Simulation summary

Q: What does r2SCAN with HSE06 band edges give for substitutional Ni on the Mg site in orthorhombic Mg2ZnSeS2 in Cmc21 (at the chemical potential limit most favorable to the defect)?
A: The E_f(q = +2, EF = E_VBM) is 0.74 eV, the E_f(q = +1, EF = E_VBM) is -0.08 eV, the E_f(q = 0, EF = E_VBM) is 0.57 eV, the E_f(q = -1, EF = E_VBM) is 3.29 eV and the E_f(q = -2, EF = E_VBM) is 7.64 eV.

Q: What does r2SCAN with HSE06 band edges give for a H interstitial in trigonal Bi2In4S9 in P-3c1 (at the chemical potential limit most favorable to the defect)?
A: The E_f(q = +1, EF = E_VBM) is -0.12 eV and the E_f(q = -1, EF = E_VBM) is 2.96 eV.

Task: estimate the r2SCAN with HSE06 band edges result for substitutional Pm on the Y site in tetragonal Y2Hf2O5Se2 in I4/mmm (at the chemical potential limit most favorable to the defect).
Answer: E_f(q = 0, EF = E_VBM) -0.03 eV

Q: What does r2SCAN+rVV10 with HSE06 band edges give for Sc on Ge's site in Sc2GeTe4 in C2/m (in the growth that favours it most)?
A: The E_f(q = +1, EF = E_VBM) is -0.33 eV and the E_f(q = 0, EF = E_VBM) is 0.47 eV.

Q: What does r2SCAN with HSE06 band edges give for substitutional Pb on the Bi site in tetragonal LaBiCu2O2S2 in P4mm (at the chemical potential limit most favorable to the defect)?
A: The E_f(q = 0, EF = E_VBM) is 1.13 eV and the E_f(q = -1, EF = E_VBM) is 1.15 eV.

Q: What does r2SCAN with HSE06 band edges give for Sb on Sn's site in Be2Sn2As3P in C2 (in the growth that favours it most)?
A: The E_f(q = +1, EF = E_VBM) is 0.48 eV, the E_f(q = 0, EF = E_VBM) is 1.44 eV and the E_f(q = -1, EF = E_VBM) is 3.04 eV.

Q: What does r2SCAN with HSE06 band edges give for a Ho-on-Li antisite defect in trigonal Li3HoSb2 in P-3m1 (at (0, 0, 0) on Wyckoff site 1a, growth optimized to form this defect) (remark: further charges may be stable)?
A: The E_f(q = +2, EF = E_VBM) is 0.53 eV, the E_f(q = +1, EF = E_VBM) is 0.64 eV and the E_f(q = 0, EF = E_VBM) is 0.77 eV.

Task: estimate the r2SCAN with HSE06 band edges result for substitutional Mg on the Y site in monoclinic Y3BiO3 in C2/m (4i site at (0.13, 0, 0.9), under the growth conditions most favorable for the defect) (remark: further charges may be stable).
Answer: E_f(q = -1, EF = E_VBM) 0.49 eV

Q: What does r2SCAN with HSE06 band edges give for a vacant Mg site in spinel MgSc2S4 (at the chemical potential limit most favorable to the defect)?
A: The E_f(q = +3, EF = E_VBM) is 0.64 eV, the E_f(q = +2, EF = E_VBM) is 0.81 eV and the E_f(q = -2, EF = E_VBM) is 3.75 eV.

Q: What does r2SCAN with HSE06 band edges give for interstitial Ho in orthorhombic HoCuS2 in Pnma (at the chemical potential limit most favorable to the defect)?
A: The E_f(q = +3, EF = E_VBM) is -0.52 eV, the E_f(q = +2, EF = E_VBM) is 1.14 eV, the E_f(q = +1, EF = E_VBM) is 3.29 eV and the E_f(q = 0, EF = E_VBM) is 5.66 eV.

Task: estimate the r2SCAN with HSE06 band edges result for a vacant O site in monoclinic BaV2TeO8 in P21/c (4e site, x = 0.37, y = 0.54, z = 0.95, in the growth limit that most favours the defect) (remark: further charges may be stable).
Answer: E_f(q = +2, EF = E_VBM) -2.94 eV and E_f(q = +1, EF = E_VBM) -0.57 eV

Q: What does r2SCAN with HSE06 band edges give for Zn on Mg's site in MgZn3O4 in Pmn21 (in the growth that favours it most)?
A: The E_f(q = 0, EF = E_VBM) is -0.10 eV.

Task: estimate the r2SCAN with HSE06 band edges result for a Li interstitial in monoclinic Nd(IO3)3 in P21/c (in equilibrium with the competing phases the host would decompose into) (remark: further charges may be stable).
Answer: E_f(q = +1, EF = E_VBM) -1.28 eV

Q: What does r2SCAN+rVV10 with HSE06 band edges give for substitutional Mg on the Al site in orthorhombic AuAlSe2 in Ibam (at the chemical potential limit most favorable to the defect)?
A: The E_f(q = 0, EF = E_VBM) is 0.82 eV and the E_f(q = -1, EF = E_VBM) is 0.89 eV.

Q: What does r2SCAN with HSE06 band edges give for As on O's site in ZrCuSiAs-type LaZnAsO in P4/nmm (in the growth that favours it most) (remark: further charges may be stable)?
A: The E_f(q = +1, EF = E_VBM) is 3.72 eV and the E_f(q = -1, EF = E_VBM) is 4.82 eV.

Task: estimate the r2SCAN with HSE06 band edges result for Cu on Zn's site in kesterite Cu2ZnSnSe4 in I-4 (in the growth that favours it most).
Answer: E_f(q = 0, EF = E_VBM) 0.58 eV and E_f(q = -1, EF = E_VBM) 0.61 eV